Simulation summary

With RPBE//r2SCAN+rVV10, we obtain for the etch step (*O)2SiF2 + HF(g) + HF(g) → (*O)SiF3 + *OH + HF(g) (HF breaking the Si-O back bond, with a second HF as the proton's relay) on amorphous SiO2 with an areal fluorine density of 4.1 atoms/nm² (Si site with initial bond lengths Si-F 1.56, 1.58 Å and Si-O 1.60, 1.61 Å, breaking the 1.61 Å bond, 1.45 nm² cell) (remark: r2SCAN+rVV10 missed its lab check on barriers; a lower adsorbed state, with the proton already passed, may exist; one patch of a glass that a learned potential made; one site of one small amorphous model; the surface is metastable, as it has a lower form) an activation barrier (from the adsorbed state) of 0.61 eV and an overall barrier (largest rise from any state to a later one, desorption included) of 0.73 eV.

Calculations on the reaction N-H* + HfCp(OMe)3 → N-Hf(C5H5)(OMe)2* + MeOH (HfCp(OMe)3 = (cyclopentadienyl)trimethoxohafnium) on non-crystalline Si3N4 with 4.3 surface NH2 and 4.3 surface NH per square nanometer (1.16 nm² surface unit cell, gas-phase pressure of 10 Pa) with transition-state theory on optB88-vdW//r2SCAN+rVV10 (remark: r2SCAN+rVV10 missed its lab check on sticking probabilities; its edge-sharing tetrahedra may be unusually reactive; one patch of a glass that a learned potential made; the slab has a lower form) yield a log10 of the net rate per site in s⁻¹, ignoring competing reactions (150 °C) of 0.9, a log10 of the net rate per site in s⁻¹, ignoring competing reactions (250 °C) of 0.3, a log10 of the net rate per site in s⁻¹, ignoring competing reactions (350 °C) of -0.5 and a log10 of the net rate per site in s⁻¹, ignoring competing reactions (450 °C) of -1.1.

Calculations on wurtzite GaN with Sb on 25% of the cation sites (stress-free, one quasi-random Ga36Sb12N48 cell, lowest unconstrained path found for polarization reversal in 48 formula units) with r2SCAN+rVV10 (remark: the saddle is unconfirmed) yield a volume per cation site (at the transition state) of 25.52 Å³, a c/a ratio (at the transition state) of 1.629 and a calculated band gap (at the transition state) of 0.7 eV.

With ωB97M-V/SMD//B3LYP-D4, we obtain for the third transition state in the aqueous cleavage of the Al-O bond of Al(OH)2(H2O)-OSi(OH)3 (a cluster model of a silicate of Al) by two HF (3 further explicit waters, etchant at 1 mol/L, its parts already together, a path on which the metal first binds the new group; at this point: 2 H transfers) a Al-O Wiberg bond order (bond to the leaving group) of 0.35, an intrinsic atomic orbital charge on the central Al of 1.49 e and an intrinsic atomic orbital charge on the leaving O of -0.95 e.

Calculations on gaseous MgBr2⁺ (doublet, cation of: magnesium dibromide) with ωB97X-D3(BJ) yield a zero-point energy of 0.053 eV.

Calculations on an isolated system of one neutral copper atom and one neutral cadmium atom (lowest-energy state found, with respect to the isolated atoms) with scalar-relativistic PBE0 (remark: not checked against measurements) yield an interaction energy (0.3 Å apart) of 8708.7 eV, an interaction energy (0.35 Å apart) of 5846.9 eV, an interaction energy (0.4 Å apart) of 4068.5 eV, an interaction energy (0.45 Å apart) of 2935.9 eV, an interaction energy (0.5 Å apart) of 2111.7 eV and an interaction energy (0.6 Å apart) of 1109.2 eV.

With harmonic transition-state theory on optB88-vdW//rev-vdW-DF2, we obtain for the reaction TiHCl3* + H* → TiCl3* + H2* on Al-terminated Al3Ti(110) (remark: the same calculation in rev-vdW-DF2 missed its lab check on barriers; the saddle is only one stage's, and another may be higher; DFT didn't follow the whole path) a log10 of the forward rate constant in s⁻¹ (200 °C, per site at unit coverages) of 3.8, a log10 of the forward rate constant in s⁻¹ (300 °C, per site at unit coverages) of 5.5, a log10 of the forward rate constant in s⁻¹ (400 °C, per site at unit coverages) of 6.7 and a log10 of the backward rate constant in s⁻¹ (300 °C, per site at unit coverages) of 6.7.

Calculations on Rh(111) slab with a CH2CHCHCH2 adsorbate layer (A = 1.01 nm²) with rev-vdW-DF2 yield a mean adsorption energy per adsorbate (negative if bound) (1.0 per nm²) of -2.32 eV, a mean adsorption energy per adsorbate (negative if bound) (2.0 per nm²) of -2.23 eV, a mean adsorption energy per adsorbate (negative if bound) (3.0 per nm²) of -2.19 eV and a mean adsorption energy per adsorbate (negative if bound) (4.0 per nm²) of -1.72 eV.

Calculations on gaseous MoCl2(CO) (name: carbonyldichloromolybdenum) with B2GP-PLYP-D3(BJ)//ωB97X-D3(BJ) (remark: not checked against measurements; a ground state's spin is unsure) yield a vertical ionization energy of 8.61 eV, an adiabatic ionization energy of 8.08 eV and an adiabatic electron affinity of 2.47 eV.

With B2GP-PLYP-D3(BJ)//ωB97X-D3(BJ), we obtain for the gas-phase EI fragmentation CoH(CO)2 + e⁻ → [Co(CO)2]⁺ + H + 2e⁻ (remark: not checked against measurements) a thermochemical threshold energy at 0 K of 8.99 eV.

With harmonic transition-state theory on RPBE//rev-vdW-DF2, we obtain for the elementary step *IrF6 + *AlH2 → *IrF5 + *AlH2F on the Ir(111) surface (remark: a bond is so stretched that an adsorbate may be little more than its pieces; a lower path, on which other bonds change too, may exist) a log10 of the forward rate constant in s⁻¹ (200 °C, per site at unit coverages) of 5.4, a log10 of the forward rate constant in s⁻¹ (300 °C, per site at unit coverages) of 6.6, a log10 of the forward rate constant in s⁻¹ (400 °C, per site at unit coverages) of 7.4 and a log10 of the backward rate constant in s⁻¹ (300 °C, per site at unit coverages) of -17.7.

Calculations on an isolated system of one neutral boron atom and one neutral titanium atom (lowest electronic state found, head-on collision, vs. center-of-mass energy) with scalar-relativistic LDA (remark: not checked against measurements) yield a distance of closest approach (at 1000 eV) of 0.3058 Å and a distance of closest approach (at 3000 eV) of 0.1822 Å.